DFT results

trigonal V2N (P-31m, no. 162), vacancy-mediated migration of zirconium, substitutional on the V site, paired with a V vacancy, chemical potentials limited by the elemental phases or spontaneous vacancy formation, competing compounds neglected
functional: optB86b-vdW on r2SCAN geometries
remark: the same calculation in r2SCAN missed its lab check; diffusion in real samples may be far faster
Q with thermal equilibrium vacancies (V-rich limit): 5.16 eV
Q with thermal equilibrium vacancies (N-rich limit): 3.52 eV

bixbyite In2O3 (Ia-3), Ga on In's site next to N on O's site, charge 0, C1 symmetry, atom: the defect's N, with 1 Ga, 3 In and 1 O as neighbours
functional: RPBE at r2SCAN's lattice
largest wavenumber from the one-atom partial Hessian (rest of the lattice frozen): 570 cm⁻¹

reaction Rh(acac)(cod)* → Rh(cod)* + acac* on Rh(211) precovered with 7.9 NH per nm², 1.78 nm² cell, acac: acetylacetonate, cod: 1,5-cyclooctadiene
functional: harmonic transition-state theory on RPBE//rev-vdW-DF2
remark: any barrier to entering the layer is left out; may be too fast, as any rise to the separated fragments isn't counted
log10 of the probability of reaction per impinging gas molecule at 300 °C, provided the layer does not block it: -21.5

SeMoS/SMoSe bilayer of Janus MoSSe in the AbA BcB configuration, biaxial strain of -2%, stacking sequence read from the bottom up, capital letters denote anions
functional: HSE06 on r2SCAN+rVV10 geometries
remark: not checked against measurements
energy difference between the two topmost valence bands at K: 57 meV
atom-averaged electrostatic potential of the upper layer minus that of the lower layer: -54.1 mV